Calculations on the first-order saddle point on the gas-phase addition pathway from MoO2Cl2 + NH3 to Mo(NH2O)(OH)Cl2 (step 1 of 2 along the singlet reaction coordinate) with ωB97X-D3(BJ) (remark: spin-contaminated) yield a Mayer bond order (MBO) of the additional O–N bond linking the reactants of 0.72 and an overall charge on the first reactant's atoms by Hirshfeld (stockholder) partitioning of -0.48 e.